Calculations on CaZn3W4O16 [P2] with LMBJ yield a computed bandgap energy of 4.34 eV. With PET-MAD-S 1.6+D3(BJ) (machine-learned potential), we obtain for C2Cl4S2 [P21/c] a cell volume per atom of 22.2 Å³ per atom. Calculations on NbAu [Pmma] with DFT-PBEsol yield a density of states within about 0.2 eV of the Fermi energy of 0.740 states/eV per atom, a modulus of rigidity (Hill average) of 66.11 GPa, a Young's modulus (Voigt–Reuss–Hill average) of 178.9 GPa, a Poisson's ratio (Voigt–Reuss–Hill average) of 0.353, a polycrystalline longitudinal sound velocity of 4.523 km s⁻¹ and an isotropic aggregate V_S of 2.154 km s⁻¹. Calculations on PtIr2 [P-3m1] with DFT-PBEsol yield a (ρλ)_ab of 4.254 10⁻¹⁶ Ω m² and a (ρλ)_c of 5.004 10⁻¹⁶ Ω m². Calculations on ordered Al2Hf0.5Zr0.5N2 [P2/m] with r²SCAN+rVV10 yield a density of states within about 0.4 eV of the Fermi energy of 0.273 states/eV per atom. Calculations on Hf2P2TeSe [Imm2] with DFT-HSE06 yield a formation energy of -1.06 eV atom⁻¹. Calculations on IrRh [R-3m] with BLYP yield a density of states within about 0.4 eV of the Fermi energy of 1.197 states/eV per atom. With DFT-PBEsol, we obtain for InPS3Se [P1] (-1.5% uniaxial strain along [001]) an ε(0) of 10.2. Calculations on MgP2 [Pna21] with r²SCAN+D3(BJ)-ATM yield a reciprocal of the direction-averaged inverse hole effective mass of 0.857 mₑ. With PET-OMat-S (machine-learned potential), we obtain for Pt8NiAg [P2/m] a compression modulus of 215 GPa. Calculations on ZnAsP [Cm] with DFT-PBEsol yield a lowest optical-branch frequency at the BZ center (negative for an imaginary mode) of 81.36 1/cm. Calculations on YHBrI [R3m] with rVV10 (remark: without LO-TO splitting) yield a highest optical phonon frequency at Γ of 981 1/cm.